Computed values

According to r2SCAN, orthorhombic ZrSi (zirconium monosilicide) in Pnma, orthorhombic has a DOS at EF of 0.28 per eV per atom.
At the r²SCAN+rVV10 level, triclinic C15H15Br2Cu2N3O3 in P-1, triclinic shows an electron band mass of 11.00 m_0.